{"formula": "orthorhombic ordered Ta0.5Nb0.5N", "sg": "No. 51", "xc": "HSEsol+SOC", "density of states within about 0.2 eV of the Fermi level [states/eV per atom]": 0.122}
{"formula": "orthorhombic Cu-Ag-In compound Cu2Ag6In", "sg": "No. 71", "xc": "SOGGA", "density of states within about 0.2 eV of the Fermi level [states/eV per atom]": 0.294}
{"formula": "tetragonal Hf-Bi compound Hf5Bi4", "sg": "No. 87", "case": "-0.8% biaxial strain in the (001) plane", "xc": "PBEsol", "density of states within about 0.2 eV of the Fermi level [states/eV per atom]": 1.036, "energy relative to the unstrained cell [meV/atom]": 1.078, "mean in-plane stress, positive in tension [GPa]": -0.740}
{"formula": "trigonal platinum cobalt silicide Pt2Co3Si4", "sg": "No. 156", "xc": "AM05", "density of states within about 0.2 eV of the Fermi level [states/eV per atom]": 0.589}
{"formula": "tetragonal Mg-Sc-Ti compound Mg2Sc2Ti", "sg": "No. 139", "xc": "TPSS", "density of states within about 0.2 eV of the Fermi level [states/eV per atom]": 0.833}
{"formula": "Rb3CrTe4", "sg": "I-43m", "case": "-0.5% biaxial strain in the (001) plane", "xc": "r2SCAN", "density of states within about 0.2 eV of the Fermi level [states/eV per atom]": 0.642, "spin polarisation near the Fermi level [%]": 98.18, "largest spin moment on one atom [μB]": 2.392, "energy relative to the unstrained cell [meV/atom]": 0.155, "mean in-plane stress, positive in tension [GPa]": -0.131}
{"formula": "rhombohedral Sr-Au-Bi compound SrAuBi", "sg": "No. 160", "xc": "PBEsol", "density of states within about 0.2 eV of the Fermi level [states/eV per atom]": 0.199, "energy relative to the P-6m2 structure [meV/atom]": -7.11}
{"formula": "tetragonal lanthanum osmium mercury carbide LaOs2Hg2C", "sg": "No. 123", "xc": "OFR2", "density of states within about 0.2 eV of the Fermi level [states/eV per atom]": 0.664}
{"formula": "tetragonal gadolinium telluride GdTe2", "sg": "No. 129", "case": "+1% uniaxial strain along [001]", "xc": "HSE06", "remark": "doubtful", "density of states within about 0.2 eV of the Fermi level [states/eV per atom]": 0.147}
{"formula": "cubic rhenium iron cobalt germanide ReFeCoGe", "sg": "No. 216", "xc": "PBEsol", "density of states within about 0.2 eV of the Fermi level [states/eV per atom]": 0.916, "mean Fermi velocity [10⁵ m/s]": 2.290, "spin polarisation near the Fermi level [%]": 14.96, "largest spin moment on one atom [μB]": 1.614}
{"formula": "tetragonal Nb-Mn-Ga compound NbMnGa", "sg": "No. 107", "case": "on the lattice of VMnGa", "xc": "AM05+SOC", "density of states within about 0.2 eV of the Fermi level [states/eV per atom]": 0.983}
{"formula": "orthorhombic manganese boride MnB4", "sg": "No. 58", "case": "-1.5% uniaxial strain along [001]", "xc": "v2-sregTM", "density of states within about 0.2 eV of the Fermi level [states/eV per atom]": 0.148, "spin polarisation near the Fermi level [%]": -21.48, "largest spin moment on one atom [μB]": 0.610}
{"formula": "TaRhNi4", "sg": "F-43m", "case": "+2% biaxial strain in the (111) plane, other dimensions held", "xc": "HSE06", "density of states within about 0.2 eV of the Fermi level [states/eV per atom]": 0.639, "energy relative to the unstrained cell [meV/atom]": 16.45, "mean in-plane stress, positive in tension [GPa]": 10.48}
{"formula": "tetragonal Mn-Au-Pd compound MnAuPd", "sg": "No. 107", "xc": "PBEsol", "remark": "not the ground state", "density of states within about 0.2 eV of the Fermi level [states/eV per atom]": 0.520, "mean Fermi velocity [10⁵ m/s]": 4.926, "spin polarisation near the Fermi level [%]": -37.81, "elastic constant C11 [GPa]": 149.8, "elastic constant C12 [GPa]": 168.5, "elastic constant C13 [GPa]": 144.9}
{"formula": "RhInCu2", "sg": "Pmm2", "xc": "MS-B86bl", "density of states within about 0.2 eV of the Fermi level [states/eV per atom]": 0.431}
{"formula": "tetragonal BaNi2As2", "sg": "I4/mmm", "xc": "LDA (VWN)", "density of states within about 0.2 eV of the Fermi level [states/eV per atom]": 0.772}